Simulation summary

We ran r2SCAN+U+rVV10 on RbAgMoBr6 (space group No. 15) and found that its average QTAIM atomic volume of Rb is 29.4 Å^3, its average QTAIM atomic volume of Ag is 18.0 Å^3, its average QTAIM atomic volume of Mo is 15.2 Å^3 and its average QTAIM atomic volume of Br is 37.6 Å^3.
We ran r2SCAN meta-GGA on ThCr2Si2-type BaPd2As2 (space group I4/mmm) and found that its unscreened Drude plasma energy is 4.76 eV, its unscreened plasma energy (minimum over polarisation directions) is 4.30 eV, its lowest plasmon excitation energy is 3.01 eV, its transparency window width above the plasmon energy is 0.00 eV, its localised surface plasmon Q factor (−ε1/ε2) for 633 nm light is 0.26 and its percentage of solar radiation absorbed by an opaque slab is 48 %.
We ran HSE06 hybrid DFT on La6SbO12 (space group R-3) and found that its calculated band gap Eg is 0.00 eV.
We ran r2SCAN+rVV10 shifted to the HSE06 gap on Zn(NH3)2Cl2 (space group No. 46) and found that its n∞ is 1.65, its optical permittivity ε_opt is 2.72, its refractive index n (λ = 589 nm) is 1.67, its birefringence Δn at long wavelengths is 0.044, its birefringence Δn at 589 nm is 0.046 and its Abbe no. is 52. Experiment gives Zn(NH3)2Cl2 (Imma) a refractive index of 1.603 (at 589 nm, middle principal value).
When Ba6Pd2PtAg (space group No. 146) is calculated with r2SCAN meta-GGA, the ωp is 2.02 eV, the vF,rms is 3.08 ×10⁵ m/s, the ρλ is 41.7 ×10⁻¹⁶ Ω m², the ħω_p,min is 1.89 eV, the maximum plasma frequency is 2.25 eV and the resistivity–mean free path product along the best axis is 36.2 ×10⁻¹⁶ Ω m².
When C2H8NO2P (space group No. 14) is calculated with r2SCAN+rVV10, the average QTAIM atomic volume of C is 11.6 Å^3, the average QTAIM atomic volume of H is 4.7 Å^3, the average QTAIM atomic volume of P is 4.1 Å^3, the average QTAIM atomic volume of O is 17.9 Å^3 and the average QTAIM atomic volume of N is 14.1 Å^3.
When PbUCl6 (space group P-31c) is calculated with r2SCAN+U shifted to the HSE06 gap, the n⊥c (λ = 589 nm) is 1.90 and the nc(589 nm) is 1.92.
We ran r2SCAN+rVV10 on La6As2P3S (space group No. 12) and found that its L* (CIELAB colour) is 62, its CIELAB a* is 2, its CIE b* is 1 and its CIELAB chroma C* is 2.